DFT results

crystal  symmetry  system  functional  remark  E_surf [J/m²]
Y4C2Te(11-20) surface  R-3m  7.4 Å slab  r2SCAN  -  0.98
BaGeO3(100) surface  P212121  9.1 Å slab  SevenNet-l3i5 (machine-learned potential)  -  0.57
AlLa5Mg4(110) surface  P4/mmm  5.5 Å slab  BLYP  doubtful: it includes the strain energy of another functional's geometry  0.70
Au3Pd4Sc(100) surface  I4/mmm  4.1 Å slab  r2SCAN  -  1.48
HfBa2S2Se2(100) surface  I4/mmm  12.3 Å slab  sX-LDA  doubtful: it includes the strain energy of another functional's geometry  0.64
CaRa2SeO6(110) surface  Fm-3m  11.7 Å slab  PBEsol  -  1.13
PdGa  P213  (001) surface, 14.6 Å film  N12  doubtful: it includes the strain energy of another functional's geometry  1.25
SrSbO2Cl(110) surface  P21/m  10.5 Å slab  BEEF-vdW  doubtful: it includes the strain energy of another functional's geometry  0.38
ordered Cd0.2Hg0.2Zn0.6Te(010) surface  Cm  6.6 Å slab  PBEsol+D3(BJ)  doubtful: it includes the strain energy of another functional's geometry  0.58
ordered Ba0.5Sr0.25Ca0.25(110) surface  F-43m  6.6 Å slab  r2SCAN  -  0.36
SnTa5(010) surface  Cmmm  6.8 Å slab  PET-OMat-S (machine-learned potential)  -  2.87
LaC8(10-11) surface  P6/mmm  9.5 Å slab  LDA  doubtful: it includes the strain energy of another functional's geometry  1.92
GaAl2AsSb2  I-4m2  (100) surface, 4.2 Å film  r2SCAN  -  0.54
CuAu2Ta(110) surface  P4/mmm  6.2 Å slab  PET-OMat-S (machine-learned potential)  -  1.51
PdPt2La3Mg3(10-10) surface  P-62m  13.2 Å slab  HSEsol  doubtful: it includes the strain energy of another functional's geometry  1.11
GaPd2Ca2(100) surface  C2/c  14.3 Å slab  r2SCAN  -  0.98